Simulation summary

Formula, Symmetry, Functional, Result
monoclinic Li₃Pa₂US₆, C2/m, DFT-r2SCAN, formation energy -1.71 eV per atom
orthorhombic Nb₃GeC, Cmcm, DFT-r2SCAN, permittivity at 633 nm (ε1) 0.57; permittivity at 633 nm (ε2) 24